Calculated properties

Q: What does r2SCAN give for an O atom (bonded to 2 In and 1 Ga; 1.81 Å from the defect) at interstitial H (charge +1; as a hydroxyl; nearest metals Ga at 2.4 Å, Ga at 2.6 Å, Zn at 2.7 Å, Zn at 2.9 Å and In at 3.2 Å) in low-density a-InGaZnO₄ model with ρ = 4.75 g·cm⁻³ (remark: such values missed their lab check; a learned potential made the glass; the sign means little, as η is near 1)?
A: The ¹⁷O quadrupole coupling C_Q (eQV_zz/h) is 2.70 MHz and the EFG tensor asymmetry is 0.93.

Task: estimate the HSE06 on r2SCAN geometries result for an O atom (bonded to 2 In and 1 Zn; 3.17 Å from the defect) at interstitial H (charge -1; as H on metal; nearest metals Zn at 1.7 Å, In at 2.0 Å, Zn at 2.7 Å, In at 2.8 Å and In at 3.2 Å) in amorphous In-Zn-O with In:Zn = 2:1 (remark: such values missed their lab check; a learned potential made the glass; usually not the lowest form at this charge).
Answer: ¹⁷O quadrupole coupling C_Q (eQV_zz/h) 3.03 MHz